With sX-LDA, we obtain for a neutral Te vacancy in Cd3 Se3 Te1 Zn1 (space group R3m) (32 atoms/cell) a theoretical largest eigenvalue gap in the neighborhood of the Fermi level of 1.741 eV and a theoretical energy gap between occupied and unoccupied states of 1.741 eV.